Compound  Space group  Case  Theory  Result
Mg₃Y₂ (1 1 0) surface  P4/mmm  7.9 Å film  HSE06  vacuum work function 3.6 eV
WMo₃S₂Se₆  Pm  Ta incorporated on the Mo sublattice (TaMo) (site 2 of 3), 1 in 6  M06-SX  theoretical E_LUMO − E_HOMO 0.000 eV
ZrTiB₄  P6/mmm  -  PBEsol  electronic density of states near the Fermi level (within about 0.2 eV) 0.124 states/eV per atom
YNiZn₃ (1 0 0) surface  P2₁/m  12.1 Å film  r2SCAN  mean NN distance 2.452 Å; slab thickness d between the centres of the outermost atoms 10.97 Å; minimum distance between any two atoms 2.294 Å
EuIrSn2  Cmcm  (010) surface, 16.5 Å film  PBEsol  mean NN distance 2.810 Å; slab thickness d between the centres of the outermost atoms 14.54 Å; minimum distance between any two atoms 2.706 Å
MgHgS₂ (0 1 0) surface  Pmc2₁  14.0 Å film  v2-sregTM  ionization potential 6.3 eV
Cd₂SSe  Pmm2  Cl incorporated on the S sublattice (ClS) (site 2 of 2), 1 in 6  PBEsol  substitutional energy 0.5 eV
BaMg₂S₃  Immm  Te incorporated on the S sublattice (TeS) (6-fold site), 1 in 27  MN15  theoretical largest gap near E_F 3.926 eV; theoretical E_LUMO − E_HOMO 3.926 eV